tetragonal Li₂EuSiS₄ [I4̄2m], (100)-oriented surface by r2SCAN => ionization potential 4.44 eV